BaSrNiPtPb6 (Amm2) was studied in SCAN (remark: doubtful: it includes the strain energy of another functional's geometry), where its energy relative to the composition-weighted average of BaSrPt2Pb6 and BaSrNi2Pb6 in their Amm2 forms equals 0.167 meV/atom.